Simulation summary

crystal  case  theory  remark  initial-state O 1s binding-energy shift (relative to its element's mean in the defect-free film) [eV]  initial-state O 1s binding-energy shift (relative to the same atom without the defect) [eV]
amorphous InGaZnO4 of low density (5.24 g/cm³)  O atom (bonded to 1 In, 1 Ga and 1 Zn; 2.56 Å from the defect) at an O vacancy holding one H (charge -1; as H on metal; the missing O was bonded to 1 In, 1 Ga and 1 Zn; nearest metals Zn at 1.5 Å, Ga at 1.9 Å, In at 2.2 Å, Zn at 2.7 Å and In at 3.1 Å)  r2SCAN  not checked against measurements; a learned potential made the glass; metals trap two of the electrons, and in HSE06 such forms are almost never as stable as charge +1; without the cell's charged background, about 0.2 eV higher per unit of positive charge; with the core hole its sign may differ  -0.08  -0.06
amorphous In-Ga-Zn-O (In:Ga:Zn = 5:1:6)  O atom (bonded to 1 Ga and 3 Zn; 3.49 Å from the defect) at interstitial H (charge +1; as a hydroxyl; nearest metals Zn at 2.5 Å, In at 2.6 Å, In at 2.7 Å, In at 3.1 Å and Ga at 3.2 Å)  r2SCAN  not checked against measurements; a learned potential made the glass; without the cell's charged background, about 0.2 eV higher per unit of positive charge; with the core hole its sign may differ  0.07  -0.08